Ca2LaZn2Ga2 (R-3m), (11-20) surface, 11.1 Å film by DFT-r2SCAN (remark: doubtful: the cells may differ in a second way, such as a distortion that only some of them made, so their differences needn't come from the stated change) -> mean nearest-neighbour distance 2.740 Å, z_max − z_min of the slab's atomic positions 8.833 Å, closest atom–atom distance 2.444 Å
ZnAl3Au2Sc3 (#8) by DFT-PBEsol -> density of states N(E) averaged over approximately E_F ± 0.4 eV 0.594 states/eV per atom
BaPbI (R-3m), sheet, 1 layer by rev-vdW-DF2 (remark: doubtful) -> work function Φ 4.7 eV
GaFe7N2 (#225), neutral missing Fe atom (V(Fe)) (12-fold site), 40-atom supercell, elemental reference states by DFT-PBEsol -> energy of formation 1.0 eV
MgAl2SnAs4 (I-42m) by DFT-HSE06 -> crystallographic density D_x 4.121 g/cm^3, mean nearest-neighbour distance 2.505 Å, a-axis length 5.848 Å, c-axis lattice parameter 11.70 Å, average nearest-neighbor distance around Al (CN = 4) 2.475 Å
PtIrCa4 (#15) by SevenNet-l3i5 (machine-learned potential) -> VRH shear modulus G 15.22 GPa, Young's modulus (Voigt–Reuss–Hill average) 40.77 GPa, ν_H 0.340, polycrystalline longitudinal sound velocity 3.363 km s⁻¹, transverse elastic wave velocity in the polycrystal 1.657 km s⁻¹, Debye characteristic temperature from elastic data 183.8 K
Al2SiTe (#122), Ga atom occupying an Al lattice site (Ga(Al)), 1 of 16 replaced by DFT-r2SCAN -> theoretical widest DOS gap near the Fermi level E_F 1.268 eV, theoretical gap between the highest occupied and lowest unoccupied levels 1.268 eV
V2IrCoSi2 (Pm), neutral V vacancy (site 4 of 8), 48-atom cell by DFT-PBEsol -> M_tot per cell 0.925 Bohr magnetons, maximum site-projected spin moment 0.328 Bohr magnetons